Simulation summary

Formula	Symmetry	System	Functional	Remark	Result
(100) face of cubic TaN carrying 15.6 adsorbed oxygen atoms per nm², with no adsorbates beforehand	-	0.77 nm^2 surface supercell	rev-vdW-DF2//r2SCAN+rVV10	a rebuilt layer, which a real surface needn't reach; r2SCAN+rVV10's magnetism here may be an artefact; the slab may be too thin; the starting surface has a lower form	work function 6.09 eV; change in work function from the unmodified surface 2.58 eV
pseudomorphic Ir film on the bare TaC(100) surface	-	overlayer coverage Θ = 1 monolayer	r2SCAN+rVV10	-	work function 4.49 eV; shortest distance from the first layer to substrate C 1.93 Å; Bader charge per atom of the first layer -0.43 e; magnitude of the top layer's Hirshfeld spin moment per atom 0.00 μB; top layer's d-band centre relative to the Fermi level -2.00 eV
nickel monoaluminide (NiAl)	Pm3̄m	freestanding [110]-oriented nanowire, 0.94 nm in diameter,, modeled as a periodic Al₁₂Ni₁₂ cell of 24 atoms	DFT (r2SCAN)	this method missed its lab check on elements' work functions	work function 4.38 eV
coherent epitaxial Zn film on Fe(100)	-	overlayer coverage Θ = 1 monolayer	r2SCAN+rVV10	-	work function 4.13 eV; shortest distance from the first layer to substrate Fe 2.51 Å; Bader charge per atom of the first layer -0.06 e; magnitude of the top layer's Hirshfeld spin moment per atom 0.18 μB
pristine Ru(0001)	-	full inhibitor layer of acetic acid (bound by AcOH → C2H3O2* + ½ H2), grafting density 7.6 molecules/nm², 1.57 nm² simulation cell	r2SCAN+rVV10	-	work function 3.01 eV
Al	Fm-3m	free-standing 0.69 nm thick (111) film, 3 atomic layers, with 7.3 F atoms/nm² adsorbed in an ordered layer on the top face	PBEsol on rescaled r2SCAN geometries	this method missed its lab check on elements' work functions; partly reconstructed from the ideal cut	work function (mean of the top and bottom faces) 4.27 eV
surface-bound NO on the (111) facet of iridium	-	cell cross-section 1.03 nm^2	rev-vdW-DF2	-	work function (1.0 per nm²) 5.92 eV; mean Bader charge per adsorbate (1.0 per nm²) -0.52 e; work function (3.9 per nm²) 6.01 eV; mean Bader charge per adsorbate (3.9 per nm²) -0.43 e; work function (5.8 per nm²) 5.63 eV; mean Bader charge per adsorbate (5.8 per nm²) -0.37 e
adlayer of Cp on Si-terminated TiSi(210) (axes b < c < a)	-	cell cross-section 0.97 nm^2	rev-vdW-DF2	a forced packing, past saturation	work function (5.1 per nm²) 4.06 eV; mean Bader charge per adsorbate (5.1 per nm²) -0.56 e
initially clean Cu(111) after adsorption of 6.1 O atoms per nm²	-	0.66 nm^2 surface supercell	rev-vdW-DF2//r2SCAN+rVV10	r2SCAN+rVV10 missed its lab check on level shifts	work function 6.51 eV; change in work function from the unmodified surface 1.45 eV
rearranged form of bare C54-TiSi2(001), after adsorbing 3.8 Cl per nm²	-	1.57 nm^2 surface supercell	rev-vdW-DF2//r2SCAN+rVV10	a rebuilt layer, which a real surface needn't reach	work function 5.55 eV; change in work function from the unmodified surface 0.97 eV
one Ca atom on a free-standing trigonal-prismatic (1H) TaS₂ monolayer missing one S atom from its upper face	-	landing site when arriving from above, periodic 47-atom sheet	rev-vdW-DF2	-	work function (on the atom's side) 4.57 eV
surface-bound NH₃ on the (110) facet of molybdenum	-	cell cross-section 1.12 nm^2	rev-vdW-DF2	-	work function (0.9 per nm²) 4.13 eV; mean Bader charge per adsorbate (0.9 per nm²) 0.06 e; work function (3.6 per nm²) 2.84 eV; mean Bader charge per adsorbate (3.6 per nm²) -0.02 e; work function (5.3 per nm²) 2.52 eV; mean Bader charge per adsorbate (5.3 per nm²) -0.07 e